Simulation summary

| Crystal | Symmetry | Case | expt. | Theory | Remark | Calculated band gap [eV] |
|---|---|---|---|---|---|---|
| cubic Li1 Nb1 Os1 Sn1 | F-43m | - | - | r2SCANh | - | 1.0 |
| trigonal Ge5 Si1 Sn6 | P3m1 | -1.6% equibiaxial strain in (0001) | - | r2SCAN | - | 0.0 |
| tetragonal Ni1 Ta7 | I4/mmm | external pressure of 4.5 GPa | - | r2SCAN | - | 0.0 |
| monoclinic ordered Cd0.5Zn0.5Se0.75Te0.25 | C2 | -1% equibiaxial strain in (001) | - | r2SCAN+D3(BJ) | - | 1.3 |
| rhombohedral Cs2 O8 S2 Sr1 | R-3m | - | - | DD-RSH-CAM | - | 10.1 |
| monoclinic Ge1 S4 Sr2 | P21/m | - | - | HSE06 | - | 3.5 |
| Ag2HgSnS2Se2 | Cm | - | - | r2SCAN+D3(BJ) | doubtful: the gap is so narrow that the bands may be crossed or inverted | 0.0 |
| MgHg2Zn3Te6 | Pmm2 | - | - | DSH+SOC | - | 1.4 |
| BiAlO3 | P21/m | - | - | LDA | - | 2.5 |
| hexagonal La5 Pb3 Zn1 | P63/mcm | (0001) plane strained biaxially by +1.6%, remaining dimensions unchanged | - | r2SCAN | - | 0.0 |
| orthorhombic C1 Se2 | Pnma | - | - | B1WC | - | 3.4 |
| rhombohedral Ga2 Hg3 O6 | R-3c | - | - | r2SCAN | - | 1.8 |
| monoclinic ordered Zn0.8Hg0.2O | C2/m | - | - | MVS | - | 0.3 |
| Heusler Co2FeIn | Fm-3m | - | - | MGGAC | - | 0.0 |
| rhombohedral Nb1 Ni2 Sn2 Y1 | R3m | - | - | LAK | - | 0.5 |
| trigonal C1 V2 | P-3m1 | - | VC0.5 (alloy, orthorhombic, Pbcn): band gap 0 eV (a metal, no gap) | HSE06 | - | 0.0 |